compound, symmetry, functional, result
W2Ir5Pt, Amm2, r2SCAN meta-GGA, field gradient Vzz (Pt) -3.65 ×10²¹ V/m²; field gradient's asymmetry (Pt) 0.40
sylvanite AgAuTe4, -, r2SCAN+rVV10, field gradient Vzz (Au) 23.5 ×10²¹ V/m²; field gradient's asymmetry (Au) 0.14; quadrupole coupling size (Au) 311 MHz; highest NQR line (Au) 156 MHz
WRhPt2, Pmmn, r2SCAN meta-GGA, field gradient Vzz (Pt) -2.78 ×10²¹ V/m²; field gradient's asymmetry (Pt) 0.48
PtTe2, Pnma, r2SCAN+rVV10, field gradient Vzz (Pt) -5.50 ×10²¹ V/m²; field gradient's asymmetry (Pt) 0.43
Ni5Pt2Ga2, C2/m, r2SCAN meta-GGA, field gradient Vzz (Pt) 10.9 ×10²¹ V/m²; field gradient's asymmetry (Pt) 0.54
Rh2Pt2Cu, C2/m, r2SCAN meta-GGA, field gradient Vzz (Pt) 1.26 ×10²¹ V/m²; field gradient's asymmetry (Pt) 0.43
Cs2NaAu3(CN)6, P63/mmc, r2SCAN meta-GGA, field gradient Vzz (C) -6.01 ×10²¹ V/m²
Ni2IrZn6, P-3m1, r2SCAN meta-GGA, field gradient Vzz (Ir) -5.40 ×10²¹ V/m²; field gradient's asymmetry (Ir) 0.00
La4IrSn, C2/c, r2SCAN meta-GGA, field gradient Vzz (Ir) 27.3 ×10²¹ V/m²; field gradient's asymmetry (Ir) 0.69; quadrupole coupling size (Ir) 539 MHz; highest NQR line (Ir) 290 MHz
Ba8In, I4/mmm, r2SCAN meta-GGA, field gradient Vzz (In) 4.42 ×10²¹ V/m²; quadrupole coupling size (In) 82.5 MHz; highest NQR line (In) 13.8 MHz
SrPt4Bi, F-43m, r2SCAN meta-GGA, field gradient Vzz (Pt) -23.4 ×10²¹ V/m²; field gradient's asymmetry (Pt) 0.00
CaY2Au6, P6/mmm, r2SCAN meta-GGA, field gradient Vzz (Au) 33.5 ×10²¹ V/m²; field gradient's asymmetry (Au) 0.50; quadrupole coupling size (Au) 443 MHz; highest NQR line (Au) 231 MHz
Ca8Ir2Ga, C2/m, r2SCAN meta-GGA, field gradient Vzz (Ir) -3.20 ×10²¹ V/m²; field gradient's asymmetry (Ir) 0.75; quadrupole coupling size (Ir) 63.1 MHz; highest NQR line (Ir) 34.4 MHz
CuAuSb, P4/nmm, r2SCAN meta-GGA, field gradient Vzz (Au) -3.84 ×10²¹ V/m²; field gradient's asymmetry (Au) 0.00; quadrupole coupling size (Au) 50.8 MHz; highest NQR line (Au) 25.4 MHz
Ba4Os6O18Cl, I23, r2SCAN meta-GGA, field gradient Vzz (Os) 11.0 ×10²¹ V/m²; field gradient's asymmetry (Os) 0.10
Ba3ZnRuIrO9, P-3m1, r2SCAN meta-GGA, field gradient Vzz (Ir) -13.4 ×10²¹ V/m²; field gradient's asymmetry (Ir) 0.41
SrLaIr, P21/m, r2SCAN meta-GGA, field gradient Vzz (Ir) -4.24 ×10²¹ V/m²; field gradient's asymmetry (Ir) 0.29; quadrupole coupling size (Ir) 83.7 MHz; highest NQR line (Ir) 42.4 MHz
Sc2AuAs, Cmcm, r2SCAN meta-GGA, field gradient Vzz (Au) -36.9 ×10²¹ V/m²; field gradient's asymmetry (Au) 0.23; quadrupole coupling size (Au) 488 MHz; highest NQR line (Au) 246 MHz
Fe3NiIr4, I4/mmm, r2SCAN meta-GGA, field gradient Vzz (Ir) 11.3 ×10²¹ V/m²; field gradient's asymmetry (Ir) 0.40
Sc4AuC2As, P-6m2, r2SCAN meta-GGA, field gradient Vzz (Au) 19.4 ×10²¹ V/m²; field gradient's asymmetry (Au) 0.00; quadrupole coupling size (Au) 257 MHz; highest NQR line (Au) 129 MHz
Mg5Au4Al4, I4/m, r2SCAN meta-GGA, field gradient Vzz (Au) 3.63 ×10²¹ V/m²; field gradient's asymmetry (Au) 0.46; quadrupole coupling size (Au) 48.0 MHz; highest NQR line (Au) 24.8 MHz
Ca3Pd8Au, R3m, r2SCAN meta-GGA, field gradient Vzz (Au) -2.31 ×10²¹ V/m²; field gradient's asymmetry (Au) 0.00; quadrupole coupling size (Au) 30.5 MHz; highest NQR line (Au) 15.3 MHz
NiIr, P-6m2, r2SCAN meta-GGA, field gradient Vzz (Ir) 6.91 ×10²¹ V/m²; field gradient's asymmetry (Ir) 0.00; quadrupole coupling size (Ir) 136 MHz; highest NQR line (Ir) 68.1 MHz
Sr3CoIrO6, C2/c, r2SCAN+U, field gradient Vzz (Ir) -29.6 ×10²¹ V/m²; field gradient's asymmetry (Ir) 0.43